DFT results

| crystal | case | theory | remark | Pt 4f7/2 core-level binding energy relative to EF (calibrated against one experimental peak) [eV] | Pt 4f7/2 BE shift from the substrate signal [eV] |
|---|---|---|---|---|---|
| Pt(111) surface with a 1/4 ML (2×2) oxygen overlayer in fcc hollow sites | surface Pt atom (bonded to 9 Pt, and to O of the adsorbate; 1.1 Å below the adsorbate-free surface's top heavy atom) beside reacted acetic acid (split into C2H3O (on O and Pt) and OH (on Pt)), coverage 0.94 per nm² | PBEsol ΔSCF on r²SCAN+rVV10 geometries | other products may be lower | 71.50 | 0.44 |